Computed values

terbium(III) selenide (Tb2Se3) in Pnma, #62 by HSE06 (remark: 4f levels left out) -> calculated energy band gap 0.96 eV
HgGa4Sb4Te in R3m, #160 by a calculation of effective masses (r2SCAN on HSE06's structure, without spin-orbit coupling) -> DOS effective mass of electrons mde 0.02 m0, density of states effective mass of holes mdh 0.77 m0, ⟨mh*⟩ 0.32 m0, minimum energy separation to the next conduction band for states near the CBM 0.31 eV, effective electron mass mn* in the direction of lowest mass 0.02 m0, heaviest principal electron mass 0.03 m0
PrRuO3 in Pnma by HSE06 (remark: 4f levels left out) -> calculated Eg (direct) 1.74 eV
La3SnN in Pm-3m, #221 by r2SCAN+rVV10 -> density ρ 6.92 g/cm3, energy relative to competing phases -45 meV/atom, cohesive energy per atom 5.38 eV/atom, Fermi-level density of states 0.62 per eV per atom
Ti4MoTe4 in I4/m by PBEsol -> average volume per atom 20.5 Å³/atom
Mg2Zn3SeS4 in Cm, #8 by r²SCAN -> modulus of elasticity in shear 27 GPa, tensile modulus 72 GPa
Ta6Mo5Ir in Immm, #71 by the bands' velocities (r2SCAN, with PBEsol's spin-orbit correction) -> r2SCAN plasma frequency 5.24 eV
BaInO3 in Pm-3m, #221, (100) surface by r²SCAN -> E_vac − EF 4.08 eV